Simulation summary

Compound; Symmetry; System; Method; Computed band gap [eV]; experiment
ordered HfSnS1.5Te1.5Se; Pm, monoclinic; -; DFT-LDA; 0.00; -
La4N2S3; Pnnm, orthorhombic; -; r2SCAN+D3(BJ); 1.40; -
rutile SnO2; P42/mnm; -; HSEsol; 2.73; band gap = 3.6 eV (n-type)
AlGa5P6; Cm; -; HSE06@PBE; 2.33; -
ZnSnI6; -; sheet; HSE06@PBE; 1.69; -
chalcopyrite MgSiN2; I-42d; (110) surface, 8.2 Å film; HSE06@PBE; 3.76; bulk MgSiN2 (Pna21): band gap = 5.6 eV (X-ray emission and absorption)
low quartz (silicon dioxide); -; -; HSE06@PBE; 7.67; band gap = 9.0 eV (quartz, approximate)
ordered AlAs0.75P0.25; P6_3mc, hexagonal; -; DFT-LDA; 1.60; -